crystal	symmetry	method	remark	alloy formation enthalpy from the P63mc parent compounds ZnO and ZnTe [meV per atom]
Zn3Te2O	Cmc21	r2SCAN-L	doubtful: it includes the strain energy of another functional's geometry	108.6